Simulation summary

crystal, space group, system, method, remark, result
beta-MgCl2, P-3m1, +0.5% biaxial strain in the (0001) plane, r²SCAN, -, hole mass (harmonic mean over directions) 1.303 m_e
Zn2Cd2S3Se, P3m1, lattice fixed to that of Mg2Zn2S3Se, revPBE, -, hole mass (harmonic mean over directions) 0.366 m_e
SnMgCSe, R3m, -, MACE-MPA-0 (machine-learned potential), -, lowest optical phonon at the zone centre (negative if imaginary) 90.33 cm⁻¹
Al2PAs, Cm, "+1.6% biaxial strain in the (001) plane, other dimensions held", HSE06@PBE, -, calculated smallest direct gap 2.501 eV
CdAlS2Cl, P2/m, -, DFT-LDA, -, volume 22 Å³/atom
MnFe3, Pm-3m, +1% biaxial strain in the (001) plane, GGA-PBEsol, doubtful, lowest optical phonon at the zone centre (negative if imaginary) 147.3 cm⁻¹
AlGaScN3, I4mm, -1% (001) biaxial strain, revPBE, -, calculated smallest direct gap 0.913 eV
ordered VS0.5Se1.5, P3m1, -, vdW-DF-cx, -, calculated band gap 0.0 eV
HfSi2C3, P63mc, on the lattice of TiSi2C3, GGA-PBE, -, calculated band gap 0.9 eV
ZnTe, -, "(001) biaxial strain, ε_∥ = +2.4%, ε_⊥ = 0", BLYP+D3, -, lowest optical phonon at the zone centre (negative if imaginary) 162.2 cm⁻¹
Al2GaAs3, P3m1, -, revPBE+D3(BJ), -, electron effective mass 0.09 m_e
AlFe2BiO6, R3, -2.4% (0001) biaxial strain, revPBE, -, magnetic moment 0.0 μB/atom